Calculated properties

We ran PBE+D3(BJ) on a (100) slab of ZnSnN2 (zinc tin nitride) in Pca21, no. 29 (8.9 Å film) and found that its ionization potential is 5.1 eV.
We ran PBEsol on the point defect Se_{Cl} in a sheet of CdCl2 (cadmium chloride) (1 in 24) (remark: doubtful) and found that its ionization potential is 7.2 eV.